crystal, space group, case, theory, remark, atomic spin population (Voronoi partitioning) [electrons]
c-Si, -, "Ru_i, charge 0, spin 1, about Td symmetry, nucleus: Si with 4 Si at 2.36 Å, 6.08 Å from the atom with the most spin, mean of 24 alike", DD-PBE0 on HSE06 geometries, -, 0.004
monoclinic HfO2, -, "Li_i, charge 0, spin 1/2, about C1 symmetry, nucleus: Hf with 7 O at 2.07 to 2.25 Å, 3.22 Å from the atom with the most spin", DD-PBE0 on HSE06 geometries, this charge is never the stable one, 0.155
4H-SiC, P6_3mc, "O_i, 4H polytype, charge +1, spin 1/2, about Cs symmetry, nucleus: C with 4 Si at 1.87 to 1.90 Å, 3.01 Å from the atom with the most spin, mean of 2 alike", r2SCAN on HSE06 geometries, -, 0.025
alpha-quartz SiO2, -, "Cu_Si, charge -2, spin 1/2, about C2 symmetry, nucleus: Si with 4 O at 1.56 to 1.65 Å, 3.12 Å from the atom with the most spin, mean of 2 alike", r2SCAN on HSE06 geometries, -, 0.003
β-Si3N4, P6_3/m, "N_i, charge -2, spin 1/2, about C1 symmetry, nucleus: Si with 5 N at 1.76 to 1.86 Å, 1.76 Å from the atom with the most spin", r2SCAN on HSE06 geometries, this charge is never the stable one, -0.010